Computed values

According to PBE0-D3(BJ)/SMD//B3LYP-D4 with 12 explicit outer waters, the addition of one C₆H₄O₂²⁻ to aqueous [In(C₆H₄O₂)₂(H₂O)₂]⁻, giving [In(C₆H₄O₂)₃]³⁻ with release of 2 H₂O (ligand, in any protonation state: catecholate) (remark: the same calculation in ωB97M-V/SMD missed its lab check; the method's mean absolute error on like measurements is 3.3 log units) has a base-10 logarithm of the binding constant K at 25 °C of 10.3.
According to HSE06 on r²SCAN geometries, an O atom (bonded to 2 Ga and 1 Zn; 3.32 Å from the defect) at interstitial H (charge +1; as a hydroxyl; nearest metals Ga at 2.5 Å, Zn at 2.5 Å, Zn at 2.6 Å, In at 2.8 Å and Ga at 3.0 Å) in amorphous indium gallium zinc oxide with an atomic ratio of In:Ga:Zn = 1:2:1 (remark: such values missed their lab check; a learned potential made the glass) has a ¹⁷O NMR quadrupolar coupling parameter C_Q of 5.05 MHz.
According to r²SCAN, a (100)-oriented CuBe surface (space group Pm3̄m) (asymmetric Cu/Be-terminated (1×1) slab, 16.0 Å thick, cut across a 1.34 Å interlayer gap and relaxed) has a vacuum work function (on the side cut with Cu outermost) of 4.55 eV and a vacuum work function (on the side cut with Be outermost) of 3.92 eV.
At the LAK on r²SCAN geometries level, an O atom (bonded to 1 Ga and 3 Zn; 3.19 Å from the defect) at interstitial H (charge -1; as H on metal; nearest metals In at 2.0 Å, In at 2.0 Å, Zn at 2.6 Å, Zn at 3.0 Å and Ga at 3.2 Å) in amorphous In-Ga-Zn oxide (In:Ga:Zn = 5:1:3) (remark: such values missed their lab check; a learned potential made the glass; usually not the lowest form at this charge) shows a ¹⁷O NMR quadrupolar coupling parameter C_Q of 2.95 MHz.
At the r²SCAN level, Na migration by the vacancy mechanism in RuTi (space group Pm-3m) (on Ru's site, paired with a vacancy of Ru) (remark: this method missed its lab check; an upper bound) shows an activation energy of diffusion at a fixed vacancy concentration of 4.04 eV.
According to r²SCAN+rVV10 on rev-vdW-DF2 geometries, an ordered monolayer of the phosphonic acid C6H7O3P (R-PO(OH)2 → RPO3* + H2, R = phenyl) on bare Pt(111) (3.75 molecules per nm², 1 per cell) (remark: not checked against measurements) has a grafting energy per molecule from the vapour onto the ungrafted surface (favourable when negative) of -0.35 eV and a surface work function prior to functionalisation of 5.85 eV.
At the rev-vdW-DF2 level, CH₂CHCH₂-precovered Mo(110) (2.7 CH₂CHCH₂ per nm²) with adsorbed NO (periodic surface cell of 1.12 square nanometres) shows a nearest surface Mo distance from adsorbate N of 1.99 Å, a nearest surface Mo distance from adsorbate O of 2.06 Å and an intramolecular N–O bond length of the adsorbed species of 1.48 Å.
At the HSE06 level, an O–Zr defect pair (Oᵢ–Zr_{Hf}) in ferroelectric orthorhombic hafnium dioxide (charge -1, spin 1/2, about C1 symmetry, nucleus: Hf with 7 O at 2.05 to 2.22 Å, 2.07 Å from the atom with the most spin) (remark: this charge is never the stable one; the electron may be partly the host's own; the isotropic part lacks core polarization) shows an isotropic hyperfine coupling constant of ¹⁷⁷Hf of -12.1 MHz and a ¹⁷⁷Hf dipolar HFC A_dip (A∥ = A_iso + 2A_dip) of -0.46 MHz.